According to LAK on r2SCAN geometries, an O atom (bonded to 4 In; 2.63 Å from the defect) at an O vacancy holding two H (charge +2; as one H on metal and a hydroxyl; the missing O was bonded to 1 In and 2 Ga; nearest metals In at 1.8 Å, Ga at 1.8 Å, Ga at 2.7 Å, Ga at 2.9 Å and Ga at 3.5 Å) in amorphous oxide of In and Ga in the atomic ratio 3:1 (remark: such values missed their lab check; a learned potential made the glass) has a ¹⁷O quadrupole coupling constant (C_Q) of -2.15 MHz.
At the r2SCAN-D4//ωB97X-D3(BJ) level, the gas-phase dissociative ionization e⁻ + RuMeF → RuMe + F⁺ + 2 e⁻ (remark: not checked against measurements) shows a thermodynamic threshold (T = 0 K) of 22.23 eV.
According to LAK, KNb4O5F [P4/mmm] (r2SCAN structure) has a Sharvin conductance per unit area through the (001) plane of 0.0653 ×10¹⁵ S/m², a Sharvin conductance per unit area through the (100) plane of 0.253 ×10¹⁵ S/m², a Sharvin conductance per unit area through the (110) plane of 0.222 ×10¹⁵ S/m², a Sharvin conductance per unit area through the (101) plane of 0.227 ×10¹⁵ S/m² and a Sharvin conductance per unit area through the (111) plane of 0.212 ×10¹⁵ S/m².
At the ωB97M-V//PBE0-D3(BJ) level, gaseous Ru(dmp)3 (dmp: 3-dimethylaminopropyl) shows a multiplicity (2S + 1) of the ground state of 2.
At the optB88-vdW//r2SCAN+rVV10 level, the reaction O-H* + HfCl4 → O-HfCl3* + HCl on amorphous SiO₂ with 4.1 OH/nm² (1.45 nm² cell) (remark: not checked against measurements; one patch of a glass that a learned potential made; the slab has a lower form) shows a reaction energy from the separated reactants to the adsorbed products of -1.08 eV, an energy of the separated products relative to the separated reactants of -0.59 eV and a gaseous product desorption energy of 0.49 eV.
At the ωB97X-D3(BJ) level, gaseous MoH(CO)4⁺ (singlet, cation of: tetracarbonylhydridomolybdenum) shows a maximum C–Mo–H valence angle of 113 deg.
At the TASK on r2SCAN geometries level, R3m InGaZnO₄ with 11.1% of the Zn atoms replaced by Nb (1.4×10²¹ cm⁻³) (crystal with Ga and Zn in separate layers, periodic array of neutral dopants, at the undoped r2SCAN lattice, no spin-orbit coupling) (remark: not checked against measurements) shows a doping-induced valence band edge shift (aligned at the host cores) of -0.204 eV, a Bloch character retained by the valence band edge of 73 %, a proportion of the VBM wavefunction residing on Nb of 0.5 %, an exchange splitting of the valence band maximum (minority minus majority spin) of 0.008 eV, a CBM shift upon doping, with host-core alignment of -0.042 eV and a remaining spectral weight at the bottom of the conduction band of 98 %.
According to r2SCAN+rVV10, polar orthorhombic (Pca21) ZrO2 with Ga on 6.25% of the cation sites and Ta on 6.25% of the cation sites (stress-free, one quasi-random Zr28Ga2Ta2O64 cell) has a one third of the trace of the static dielectric tensor at fixed strain of 26.0, a low-frequency dielectric constant along [100], the long axis, at constant strain of 21.0, a constant-strain static dielectric constant, b-axis component of 28.1 and an ε_cc(0) at fixed strain, c being the polar axis of 29.0.